Computed values

1. a-Hf<sub>2</sub>Si<sub>2</sub>N<sub>2</sub>O<sub>5</sub>, W atom occupying a Hf site, mean over sites: HSE06 hybrid DFT (remark: this method missed its lab check in oxides; a learned potential made the glass; only 3 of 6 sites gave a value) 0 → -1 charge transition level above the valence band top, atoms fixed in the relaxed structure of charge state 0 4.28 eV, vertical transition level (0 → -1), depth below the conduction band minimum 0.23 eV
2. amorphous HfSiO4, Ga on Si's site, mean over sites: HSE06 hybrid DFT (remark: this method missed its lab check; a learned potential made the glass) 0 → -1 charge transition level above the valence band top, atoms fixed in the relaxed structure of charge state 0 2.80 eV, vertical transition level (0 → -1), depth below the conduction band minimum 3.15 eV, -3 → -2 charge transition level above the valence band top, atoms fixed in the relaxed structure of charge state -3 2.24 eV, vertical transition level (-3 → -2), depth below the conduction band minimum 3.72 eV